Calculated properties

thermal ALD of HfSi on Si-terminated HfSi(210) (axes b < c < a) from Hf(CH3)2Cp2, then Si3H8, doses: 10 Pa for 2 s then 100 Pa for 10 s, with 5 s purges
functional: a mean-field microkinetic model on RPBE//rev-vdW-DF2 (worse than guessing on published processes)
remark: this model missed its lab check; the model has no sink for the precursor's carbon, so any that stays limits growth; no growth of HfSi; that may be false, as this functional puts deposition too far uphill
net GPC (Hf, 100 °C): 0.00 atoms/nm²
net GPC (Si, 100 °C): 0.00 atoms/nm²
net GPC (Hf, 200 °C): 0.00 atoms/nm²
net GPC (Si, 200 °C): 0.00 atoms/nm²
net GPC (Hf, 300 °C): 0.00 atoms/nm²
net GPC (Si, 300 °C): 0.00 atoms/nm²

a-In–Ga–Zn–O with cation ratio In:Ga:Zn = 2:1:3, O atom (bonded to 2 In and 2 Zn; 2.63 Å from the defect) at an O vacancy holding two H (charge 0; as two H on metals; the missing O was bonded to 3 In and 1 Zn; nearest metals In at 2.0 Å, In at 2.1 Å, Zn at 2.5 Å, In at 2.6 Å and Zn at 3.2 Å)
functional: LAK on r2SCAN geometries
remark: such values missed their lab check; a learned potential made the glass
¹⁷O NMR quadrupolar coupling parameter C_Q: -2.68 MHz

SiMe3(NHSiMe3) adsorbed on GaN(0001), with OH on three in four of the top Ga atoms and H2O on the rest, coverage 0.95 per nm², intact
functional: rev-vdW-DF2//r2SCAN+rVV10
remark: not checked against measurements; the slab has an unscreened polarization field; the surface is metastable, as it has a lower form
E_ad (negative values indicate attraction to the surface): -0.50 eV

tetragonal zirconium(IV) silicate in I41/amd, N_O–N_O pair, charge +1, spin 1/2, about C1 symmetry, nucleus: Zr with 7 O at 2.10 to 2.29 Å and 1 N at 2.43 Å, 3.3 Å from the atom with the most spin
functional: DD-PBE0 on HSE06 geometries
remark: a lower, rearranged state exists; the isotropic part is numerically unsure by about 3 MHz; the isotropic part lacks core polarization
⁹¹Zr isotropic hyperfine coupling constant: -27.4 MHz

MoP in P-6m2, Y on Mo's site
functional: DFT-r2SCAN
q_Bader(Y): 1.55 e
Y site moment, m(Y): 0 μB
defect relaxation volume: 12.8 Å^3
d_min(Y-P): 2.60 Å
d_min(Y-Mo): 3.20 Å

4H-carborundum, Mg_Si–B_C pair, on the quasi-cubic site of C and the quasi-cubic site of Si, net spin 1 μB at charge -2 and 0 μB at charge -3
functional: DFT-HSE06
remark: the pair isn't bound at some charges; such values missed their lab check
ΔE_rel at q = -2, initial geometry q = -3: 0.36 eV
electron–phonon coupling strength (Huang–Rhys factor) in charge state -2, from the geometry of charge state -3: 4.8
ħω_eff, charge state q = -2, along the -2/-3 configuration coordinate: 67 meV
ΔE_rel at q = -3, initial geometry q = -2: 0.35 eV
electron–phonon coupling strength (Huang–Rhys factor) in charge state -3, from the geometry of charge state -2: 4.7
ħω_eff, charge state q = -3, along the -2/-3 configuration coordinate: 67 meV

(101) surface of α-cristobalite SiO2 with 4.9 Q³ silanols/nm², band of the Si-O stretch of OH bonded to Hf and Si (one mode per cell) at the reacting site after the step Hf-O-H* + ZnEt2 → Hf-O-ZnEt* + C2H6 (earlier: HfCl4 binds at O-H and loses Cl as HCl, then H2O replaces the grafted group's Cl with OH, releasing HCl (three times)), 1.6 nm² cell
functional: r2SCAN+rVV10
remark: such values missed their lab check in r2SCAN+rVV10; the product may have lower forms
harmonic vibrational frequency: 849 1/cm
harmonic wavenumber after deuteration (H → D): 857 1/cm

cassiterite (tin(IV) oxide), H_i–N_O pair, charge 0, Cs symmetry, atom: the defect's N, with 1 H and 3 Sn as neighbours
functional: DFT-r2SCAN
largest principal self-force constant with all other atoms frozen: 44.7 eV/Å²
self-force constant along the middle principal axis with the rest of the lattice frozen: 27.3 eV/Å²
on-site force constant along the softest direction (all other atoms fixed): 18.7 eV/Å²

gas-phase formation of TiH2I2 and HI from TiHI3 and H2 by protonolysis
functional: collision-limit rate theory on PW6B95-D3(BJ)//ωB97X-D3(BJ)
remark: the same calculation in ωB97M-V missed its lab check on rates; no saddle was found, and the real rate may be far lower; the pair may lose H2 instead
log10 k_∞ at 100 °C (upper limit, k_∞ in cm³ molecule⁻¹ s⁻¹): -33.4
log10 k_∞ at 200 °C (upper limit, k_∞ in cm³ molecule⁻¹ s⁻¹): -27.9
log10 k_∞ at 300 °C (upper limit, k_∞ in cm³ molecule⁻¹ s⁻¹): -24.2
log10 k_∞ at 400 °C (upper limit, k_∞ in cm³ molecule⁻¹ s⁻¹): -21.7

hexagonal beryllium monoxide in P63mc, wurtzite structure, in shear on (10-10) along [-12-10], other stresses relaxed
functional: DFT-r2SCAN
shortest interatomic distance d(Be–O) at the highest stress for pairs that were neighbours before straining: 1.59 Å
maximum Be–O bond length at peak stress (bonds as defined in the unstrained crystal): 1.77 Å

gas-phase ligand exchange CuI + Al(N(CH3)2)3 → Cu(N(CH3)2) + Al(N(CH3)2)2I
functional: ωB97M-V//ωB97X-D3(BJ)
remark: not checked against measurements
ΔH_rxn at 298 K: 125.8 kJ/mol
ΔG_rxn (100 °C, 1 bar): 113.2 kJ/mol
ΔG_rxn (200 °C, 1 bar): 109.7 kJ/mol
ΔG_rxn (300 °C, 1 bar): 106.2 kJ/mol
ΔG_rxn (400 °C, 1 bar): 102.8 kJ/mol

triclinic ordered GeSe0.25S0.75 in P-1, P_Se defect, an ordered alloy, with the pure elements as reservoirs
functional: DFT-HSE06
remark: not checked against measurements
defect formation energy at mid-gap: 0.83 eV
most stable charge state with the Fermi level at midgap: -1 e
formation energy (charge 0, Fermi level at VBM): 1.46 eV
formation energy (charge -1, Fermi level at VBM): 1.65 eV

baddeleyite (zirconium oxide), As_O defect, on the O site with 3 Zr neighbours at a mean 2.09 Å, net spin 0 μB at charge +5 and 1 μB at charge +4, in a metastable form at charge +4
functional: HISS
remark: it has rearranged away from the named sites; one charge is never the lowest (negative U); such barriers missed their lab check, and real ones can be far lower
Marcus electron-capture barrier, q = +5: 0.42 eV

amorphous Si3N4 surface terminated with 4.3 NH2 and 4.3 NH per nm², etch step (*N)2SiF2 + HF(g) + H2O(g) → (*N)SiF3 + *NH + H2O(g) (HF breaking the Si-N back bond, with H2O as the proton's relay; once the site has reacted with 1 HF), at the Si that starts bonded to F at 1.59, F at 1.61, N at 1.73 and N at 1.75 Å, whose 1.73 Å bond breaks, 1.16 nm² cell
functional: r2SCAN+rVV10
remark: a proton is already shared or passed in the adsorbed state; one patch of a glass that a learned potential made; one site of one small amorphous model; the surface is metastable, as it has a lower form
zero-point energy correction to the barrier relative to the adsorbed reactant: 0.00 eV
zero-point vibrational energy (ZPVE) correction to the coadsorption energy of the two unreacted molecules: 0.17 eV

a-In–Ga–Zn–O with cation ratio In:Ga:Zn = 5:1:6, H atom (neighbours Zn at 1.64 Å (which has 3 O), In at 2.02 Å (4 O); nearest O at 2.71 and 2.77 Å) at interstitial H (charge -1; as H on metal; nearest metals Zn at 1.6 Å, In at 2.0 Å, In at 3.3 Å, In at 3.3 Å and Zn at 3.4 Å)
functional: DFT-r2SCAN
remark: such values missed their lab check, which had only other elements; a learned potential made the glass; usually not the lowest form at this charge
²H NMR quadrupolar coupling parameter C_Q: 0.045 MHz
electric-field-gradient (EFG) asymmetry η: 0.60

CO on S's site in free-standing monolayer 1T-SnS2
functional: r2SCAN+rVV10
remark: such values missed their lab check
ε(1-/2-) − E_v: 2.58 eV
E_c − ε(1-/2-): -0.63 eV
vacuum-aligned ε(-1/-2): -4.53 eV

the reaction H2O* → OH* + H* on Ir(211) precovered with 1.8 CH2CHCH2 per nm², 1.09 nm² cell
functional: harmonic transition-state theory on RPBE//rev-vdW-DF2
log10(k_f/s⁻¹) at 200 °C: 9.4
log10(k_f/s⁻¹) at 300 °C: 10.0
log10(k_f/s⁻¹) at 400 °C: 10.4
common logarithm of the rate constant of the back reaction in s⁻¹ per site, at 300 °C and unit coverages: 3.7

H3PO4 attack on an AlCl2(H2O)-NHAl(OH)2(H2O) cluster representing AlN with Al–N bond rupture in aqueous medium, 3 further explicit waters, etchant at 1 mol/L, a path on which the metal first binds the new group
functional: LC-ωPBE-D3(BJ)/SMD//B3LYP-D4
remark: this method missed its lab check; includes the metal's uptake of water; the metal may hold too few waters; forms with a further bridge, which can be much lower, were left out
ΔG of the reactant complex vs. separated reactants (25 °C): -28.0 kJ/mol
relative Gibbs energy of TS1 (Al-O formation, 25 °C, separated reactants taken as zero): -8.5 kJ/mol
G_rel of the intermediate after coordination of a new non-water ligand to the metal and before bond cleavage (25 °C, reference: separated reactants): -49.0 kJ/mol
ΔG of TS2 vs. separated reactants (Al–N cleavage, 25 °C): 10.9 kJ/mol
product-complex free energy at 25 °C, referenced to the free reactants: -110.4 kJ/mol

a 4-atom Zn cluster on bare TiC(100), unreacted with the surface
functional: DFT-PBEsol
remark: the same calculation in r2SCAN+rVV10 missed its lab check
flat-lying to heaped or upright conversion energy: 0.65 eV

amorphous ternary oxide containing indium and zinc in a mole ratio of 2 to 1, O atom (bonded to 2 In and 2 Zn; 2.86 Å from the defect) at an O vacancy (charge +2; the missing O was bonded to 1 In and 3 Zn; nearest metals Zn at 1.8 Å, Zn at 2.0 Å, In at 2.7 Å, Zn at 2.7 Å and In at 3.3 Å)
functional: HSE06 on r2SCAN geometries
remark: such values missed their lab check; a learned potential made the glass
¹⁷O NMR quadrupolar coupling parameter C_Q: 3.11 MHz

product complex (PC) for the ligand exchange WH3Br2(g) + AlH3(g) → WH4Br(g) + AlH2Br(g), doublet
functional: ωB97X-D3(BJ)
MBO of the extra H–Al bond between the two reactants: 0.40
sum of Hirshfeld charges on the atoms of the first reactant: -0.14 e
summed atomic spin populations Σρ_spin of the reactant 1 fragment: 0.96

amorphous ternary oxide containing indium and gallium in a mole ratio of 3 to 1, In atom (bonded to 5 O; to 6 O without the defect; 2.59 Å from the defect) at an O vacancy (charge 0; the missing O was bonded to 4 In; nearest metals In at 1.7 Å, In at 2.3 Å, In at 2.6 Å, In at 2.7 Å and Ga at 2.9 Å)
functional: DFT-r2SCAN
remark: not checked against measurements; a learned potential made the glass; it may ionize in a larger cell; with the core hole its sign may differ
initial-state indium 1s core-electron binding energy minus its mean value in the film without defects: 0.09 eV
initial-state ΔBE(In 1s) vs. the same atom without the defect: 0.43 eV

Ge-Se bond oxidation in an aqueous medium with H2O2 as the oxidizing agent (GeSe represented by a GeH2(OH)-SeGeH3 cluster), 3 further explicit waters, etchant at 1 mol/L, multistep oxidation
functional: ωB97M-V/C-PCM//B3LYP-D4
remark: this method missed its lab check; probably too high, as this functional overestimates saddles with a long O-O bond
Gibbs free energy of TS1 relative to the separated reactants (Se-O formation, O-O cleavage, 2 H transfers) at 25 °C: 142.2 kJ/mol

luzonite-type Ga0.75Al0.25As, H_i defect, an ordered alloy
functional: r2SCAN with HSE06 band edges
remark: a lower state may be missing
zero-phonon line (ZPL) for electron capture at q = 0: 1.30 eV
relaxation energy for electron capture in charge state 0: 0.43 eV
mean phonon energy E_ph for capture of an electron by the 0 charge state: 26 meV
lower bound on the Huang–Rhys factor S for electron capture in charge state 0: 16.5
classical ΔE_b for nonradiative electron capture at charge 0: 0.43 eV
emission bandwidth at room temperature for electron capture by a center of charge 0: 0.37 eV